We ran TPSS on Ca2CuZn3 (R-3m) and found that its formation energy is -0.18 eV/atom.
When Ti3Cu (Pm-3n) is calculated with r2SCAN+rVV10 (remark: doubtful: it includes the strain energy of another functional's geometry), the formation energy is -0.05 eV/atom.
We ran hybrid DFT (HSE06) on AlZnMg₄ (I422, no. 97) and found that its formation energy is -0.02 eV/atom.
When Ga₂CuAgSeSTe₂ (P1, no. 1) is calculated with MS2 (remark: doubtful: it includes the strain energy of another functional's geometry), the formation energy is -0.32 eV/atom.
When AuNiRuV (Pmmm, no. 47) is calculated with DFT (PBEsol), the formation energy is -0.06 eV/atom.
We ran DFT (r2SCAN) on Ag₃SbS₂TeSe (P1, no. 1) and found that its formation energy is -0.14 eV/atom.
When ZnMo₄SiC₂ (P6̄m2, no. 187) is calculated with optB88-vdW (remark: doubtful: it includes the strain energy of another functional's geometry), the formation energy is -0.07 eV/atom.
When GaBaSr₂ (P4mm, no. 99) is calculated with MS1, the formation energy is -0.18 eV/atom.
We ran DFT (PBEsol) on AsCrF₆ (R3̄, no. 148) and found that its formation energy is -2.27 eV/atom.
We ran DFT (r2SCAN) on NaGeAs (R3m, no. 160) and found that its formation energy is -0.37 eV/atom.
When caesium hafnium chloride (Fm3̄m, no. 225) is calculated with r2SCAN+D3(BJ)-ATM, the formation energy is -2.40 eV/atom.
When In₄AsBi₃ (R3m, no. 160) is calculated with hybrid DFT (HSE06), the formation energy is -0.10 eV/atom.
We ran r2SCAN+rVV10+SOC on SnZnCuAgSe₄ (I4̄, no. 82) (remark: doubtful: it includes the strain energy of another functional's geometry) and found that its formation energy is -0.42 eV/atom.
When MgCdHg3Se5 (R3m) is calculated with PET-OMat-S (machine-learned potential), the formation energy is -0.48 eV/atom.
When PtNa₂O₂ (P3̄m1, no. 164) is calculated with DFT (r2SCAN), the formation energy is -0.68 eV/atom.
We ran HSE06+D3(BJ) on Ti4S2Se5Te (P3m1) (remark: doubtful: it includes the strain energy of another functional's geometry) and found that its formation energy is -1.28 eV/atom.
When BiAgCu (P6₃mc, no. 186) is calculated with MS2 (remark: doubtful: it includes the strain energy of another functional's geometry), the formation energy is 0.23 eV/atom.
When Ba₂Li₂PAs (P6̄m2, no. 187) is calculated with DFT (LDA), the formation energy is -0.99 eV/atom.
We ran DFT (r2SCAN) on ZnSrC₂O₆ (R3̄, no. 148) and found that its formation energy is -2.02 eV/atom.
We ran PET-MAD-S 1.6 (machine-learned potential) on GaAlCu₂STe₃ (P1, no. 1) and found that its formation energy is -0.49 eV/atom.
We ran r2SCAN+D3(BJ)-ATM on Zn₂CdMgSe₂S₂ (C2, no. 5) and found that its formation energy is -1.04 eV/atom.
When L21 AlRu₂Nb is calculated with DFT (LDA), the formation energy is -0.64 eV/atom.
When RuMo₂Ti (Immm, no. 71) is calculated with SOGGA, the formation energy is -0.21 eV/atom.
We ran DFT (PBEsol) on ZrAg2Au (I4/mmm) and found that its formation energy is -0.20 eV/atom.